* Sn3Si2C [Cm]: MS2 density of states within about 0.4 eV of the Fermi level 0.404 states/eV per atom
* HfZr2Ru3 intermetallic [P-3m1]: r²SCAN+rVV10+SOC density of states within about 0.4 eV of the Fermi level 0.275 states/eV per atom
* ScTiCu4GaAl [P4/mmm]: DFT-PBEsol density of states within about 0.4 eV of the Fermi level 0.318 states/eV per atom
* Hf8C3N3S2 [P-3m1]: rev-vdW-DF2 density of states within about 0.4 eV of the Fermi level 0.289 states/eV per atom
* Cu11Ga3 intermetallic [Pm], cadmium incorporated on the gallium sublattice (site 1 of 2), 1 out of 6: DFT-PBEsol density of states within about 0.4 eV of the Fermi level 0.296 states/eV per atom
* Hf4SiC2 [Cmcm]: AM05 density of states within about 0.4 eV of the Fermi level 0.413 states/eV per atom
* HfZr2Pd intermetallic [P4/mmm], neutral hafnium vacancy, 32-atom simulation cell: DFT-r2SCAN density of states within about 0.4 eV of the Fermi level 0.942 states/eV per atom
* BaZrIr intermetallic [P4/nmm], neutral iridium on the zirconium site, 24-atom simulation cell: DFT-r2SCAN density of states within about 0.4 eV of the Fermi level 0.830 states/eV per atom
* palladium rhodium selenide (PdRhSe3) [R-3], niobium incorporated on the rhodium sublattice, 1 out of 6: r²SCAN-L density of states within about 0.4 eV of the Fermi level 0.570 states/eV per atom
* Cu2FeSiSe4 [Fmm2]: DFT-PBEsol (remark: not the ground state) density of states within about 0.4 eV of the Fermi level 0.396 states/eV per atom, spin polarisation near the Fermi level -41.53 %, largest spin moment on one atom 3.058 μB
* stannite Cu2MnSnSe4 [I-42m], antimony incorporated on the tin sublattice, 1 out of 4: r²SCAN+rVV10 density of states within about 0.4 eV of the Fermi level 0.149 states/eV per atom, spin polarisation near the Fermi level 32.56 %, net spin moment of the cell 19.11 μB, largest spin moment on one atom 4.381 μB
* BaNb7O9 [P4/mmm], V substituting for Nb (site 3 of 3), 1 in 14: DFT-HSE06 density of states within about 0.4 eV of the Fermi level 0.165 states/eV per atom
* A15 Nb3Te, gallium incorporated on the niobium sublattice, 1 out of 24: DFT-HSE06 density of states within about 0.4 eV of the Fermi level 0.435 states/eV per atom
* Co4Ni4Cu5Ru intermetallic [Pm]: DFT-r2SCAN density of states within about 0.4 eV of the Fermi level 0.826 states/eV per atom, spin polarisation near the Fermi level -55.62 %, largest spin moment on one atom 1.965 μB
* tantalum niobium nitride (TaNbN) [Cm], sulfur incorporated on the nitrogen sublattice (site 2 of 2), dopant: S, 16.7%: LAK density of states within about 0.4 eV of the Fermi level 0.448 states/eV per atom
* Hf4Ti4NiPd3 [Pm]: vdW-DF-cx density of states within about 0.4 eV of the Fermi level 1.103 states/eV per atom
* Pt3Au [P4/mmm]: WC density of states within about 0.4 eV of the Fermi level 1.245 states/eV per atom
* CaGaSn intermetallic [P6_3/mmc], neutral calcium vacancy (next to 6 Sn), 36-atom simulation cell: DFT-PBEsol density of states within about 0.4 eV of the Fermi level 0.184 states/eV per atom
* TiPt4S4Se6 [P3m1]: r²SCAN+D3(BJ) density of states within about 0.4 eV of the Fermi level 0.188 states/eV per atom
* Y2Pt3AuAl4 intermetallic [P-4m2], neutral aluminum vacancy (site 1 of 3), 30-atom simulation cell: vdW-DF2 density of states within about 0.4 eV of the Fermi level 0.596 states/eV per atom
* V3Ni [Pm-3n], W substituting for Ni, 1 in 8: vdW-DF-cx density of states within about 0.4 eV of the Fermi level 1.223 states/eV per atom
* chromium boride (Cr2B) [I4/mcm], oxygen incorporated on the boron sublattice, dopant: O, 12.5%: DFT-r2SCAN density of states within about 0.4 eV of the Fermi level 0.791 states/eV per atom
* Pd2In3 intermetallic [P-3m1], iridium incorporated on the palladium sublattice, 1 out of 12: DFT-HSE06 density of states within about 0.4 eV of the Fermi level 0.273 states/eV per atom
* gamma-Nb4N3, chlorine incorporated on the nitrogen sublattice (site 1 of 2), 1 out of 15: DFT-r2SCAN density of states within about 0.4 eV of the Fermi level 0.387 states/eV per atom
* FeB4O7 [Cmcm], aluminum incorporated on the iron sublattice, 1 out of 4: DFT-PBEsol density of states within about 0.4 eV of the Fermi level 0.184 states/eV per atom, spin polarisation near the Fermi level -99.99 %, net spin moment of the cell 11 μB, largest spin moment on one atom 3.178 μB
* Ca2AgGa6Sn intermetallic [P-4m2]: SG4 density of states within about 0.4 eV of the Fermi level 0.264 states/eV per atom
* TaMo5Pt10 [Immm]: DFT-HSE06 density of states within about 0.4 eV of the Fermi level 0.759 states/eV per atom, energy of mixing from Mo3Pt5 and Ta3Pt5 in the Cmmm structure 33.45 meV/atom
* Mg3Y3Ir2Zn intermetallic [P31m], zirconium incorporated on the yttrium sublattice, 1 out of 9: DFT-PBEsol density of states within about 0.4 eV of the Fermi level 0.657 states/eV per atom
* vanadium nickel selenide (VNi3Se4) [P-43m], platinum incorporated on the nickel sublattice, 1 out of 12: DFT-r2SCAN density of states within about 0.4 eV of the Fermi level 0.833 states/eV per atom
* Hf2Nb2In intermetallic [I4/mmm], tin incorporated on the indium sublattice, 1 out of 5: DFT-PBEsol density of states within about 0.4 eV of the Fermi level 0.858 states/eV per atom
* Mg5CuZn4 intermetallic [P4/mmm], neutral oxygen interstitial defect, 40-atom simulation cell: DFT-r2SCAN density of states within about 0.4 eV of the Fermi level 0.275 states/eV per atom
* NiCu5Al2 intermetallic [Fddd], zinc incorporated on the aluminum sublattice, 1 out of 8: DFT-PBEsol density of states within about 0.4 eV of the Fermi level 0.380 states/eV per atom